DFT results

Formula; System; Method; Remark; C 1s XPS peak position on a binding-energy scale zeroed at the adsorbate-free surface's vacuum level and calibrated with one measured line [eV]
dehydrated a-SiO2 (strained, exposed Si sites, 1.4 free OH nm⁻²); "C atom (bonded to 3 H and C; one of 3 alike) of intact adsorbed (2,4-dimethylpentadienyl)(ethylcyclopentadienyl)ruthenium, adsorbate coverage of 0.69 per nm²"; HSE06 ΔSCF on r²SCAN+rVV10 geometries; "its lab check passed, but had no case like this; one small patch, and a learned potential made the glass; the surface is metastable, as it has a lower form"; 291.38